DFT results

Formula	System	Functional	Remark	Average polar shift of Sn in the a direction [Å]	Average polar displacement of Sn along b [Å]	Average polar displacement of Sn along c [Å]	Formal-charge ionic polarization [μC/cm2]
RP-structured Ca5Sn4O13	fully relaxed, space group Cmc2_1, axes of the ideal Ruddlesden-Popper cell with a ≤ b	r2SCAN+rVV10	not checked against measurements	0.012	0.012	0.000	6.4